First-principles data

We ran DFT-r2SCAN on IrNi4 (I4/m, tetragonal) and found that its theoretical VBM–CBM gap is 0.00 eV.